Computed values

- MnCuP₂O₇ (space group C2, no. 5): r2SCAN+U magnitude of the Mn quadrupole coupling constant 67.7 MHz, highest nuclear quadrupole resonance frequency of manganese 20.1 MHz, V_zz at the P nucleus 6.43 ×10²¹ V/m², asymmetry parameter of the electric field gradient at P 0.14
- AlIr₄Ta₃ (space group P4/mmm, no. 123): DFT (r2SCAN) rigidity modulus 129 GPa, Young modulus 336 GPa, Poisson ratio (ν) 0.30, calculated density 18.3 g/cc, bulk modulus −V(∂P/∂V) 286 GPa, universal anisotropy 0.23
- GaK₃Te₃ (space group P2₁/c, no. 14): hybrid DFT (HSE06) calculated minimum direct energy gap 2.35 eV, bandgap calculated with spin–orbit coupling (SOC) 2.15 eV, calculated minimum direct band gap with spin-orbit coupling 2.15 eV
- SnSi₂Te₆ (space group C2/c, no. 15): r2SCAN+rVV10 electron effective mass m* 0.33 m_e
- Y11Ni4In9 (space group Cmmm): DFT (r2SCAN) C11 124 GPa, C12 39.7 GPa, C13 52.5 GPa, C22 120 GPa, C23 54.6 GPa, C33 95.8 GPa
- Al₃CuIrNiZr₃ (space group P-6, no. 174): DFT (r2SCAN) optical reflectivity R at 450 nm 49 %, optical reflectivity R at 550 nm 59 %, optical reflectivity R at 633 nm 59 %, optical reflectivity R at 650 nm 61 %
- Ir₂RuCa₄ (space group C2/m, no. 12): DFT (r2SCAN) Ca 3d partial density of states at the Fermi level per eV per Ca atom 0.16, Ru 4d partial density of states at the Fermi level per eV per Ru atom 0.27, Ir 5d partial density of states at the Fermi level per eV per Ir atom 0.19
- CuIr₂Rh (space group C2/m, no. 12): DFT (r2SCAN) small-sphere absorption in water over the 400–700 nm range 9.0 μm²/μm³, small-sphere absorption in water over the 700–1350 nm range 1.7 μm²/μm³
- GaZnPtIr (space group Pmmm, no. 47): DFT (r2SCAN) density of states at the Fermi energy 0.27 per eV per atom
- C9H14Cl4 (space group P-1): hybrid DFT (HSE06) calculated electronic band gap 5.98 eV
- Rb₅PTe (space group P4/mmm, no. 123): r2SCAN+rVV10 shifted to the HSE06 gap n(0) 2.27, clamped-ion dielectric permittivity ε(∞) 5.15, real part of the complex refractive index at 589 nm 2.55, birefringence Δn at long wavelengths 0.014, birefringence (λ = 589 nm) 0.130, direct absorption edge (α = 1 μm⁻¹) 1.01 eV
- GaNiScN (space group P4/nmm, no. 129): DFT (r2SCAN) imaginary part of the interband dielectric function at 0.5 eV 22, imaginary part of the interband dielectric function at 0.75 eV 14, imaginary part of the interband dielectric function at 1 eV 10, imaginary part of the interband dielectric function at 1.25 eV 11, imaginary part of the interband dielectric function at 1.5 eV 9.9, imaginary part of the interband dielectric function at 2 eV 16
- CoTeSe (space group P2₁3, no. 198): DFT (r2SCAN) V_zz at the Se nucleus 23.4 ×10²¹ V/m², asymmetry parameter of the electric field gradient at Se 0.00
- Al₄Ir₂Co (space group R-3m, no. 166): DFT (r2SCAN) atomic volume 14.4 Å³ per atom
- Al₃AuY₄ (space group P4/mmm, no. 123): DFT (r2SCAN) B_0 71 GPa
- SnRu₅Ta₄ (space group P4/mmm, no. 123): DFT (r2SCAN) small-sphere absorption in water over the 400–700 nm range 7.9 μm²/μm³, small-sphere absorption in water over the 700–1350 nm range 6.3 μm²/μm³
- ZrGaKBr₆ (space group P-31c, no. 163): DFT (r2SCAN) r2SCAN band gap without spin-orbit coupling 2.34 eV
- C₁₄H₁₄O₇Zn (space group P2₁, no. 4): r2SCAN+rVV10 shifted to the HSE06 gap direct absorption edge (α = 1 μm⁻¹) 3.59 eV, calculated energy difference ΔE (absorption onset minus band gap) 0.00 eV, direct absorption edge (α = 10 μm⁻¹) 3.98 eV, α_dir(589 nm) 0.00 per μm, photovoltaic efficiency limit of a 0.5 μm film from direct optical transitions 0.9 %
- AuSb₂P (space group Cm, no. 8): DFT (r2SCAN) atomic volume 23.1 Å³ per atom
- CaAg3Ga2 (space group Cmmm): DFT (r2SCAN) atomic volume 19.5 Å³ per atom
- C₁₄H₂₈CoN₂O₁₂ (space group P-1, no. 2): r2SCAN+U+rVV10 μ_0M 0.072 T
- CuFeTi₄ (space group P4/mmm, no. 123): DFT (r2SCAN) magnetization M 0.00 μ_B/atom
- NiTiAs₂ (space group Pnma, no. 62): DFT (r2SCAN) average atomic basin volume of titanium from Bader analysis 10.0 Å3, average atomic basin volume of nickel from Bader analysis 12.0 Å3, average atomic basin volume of arsenic from Bader analysis 19.1 Å3
- Bi₄SnBa₂ (space group I4/mmm, no. 139): r2SCAN+rVV10 average Ba Bader charge 1.20 e, average Sn Bader charge -0.26 e, average Bi Bader charge -0.53 e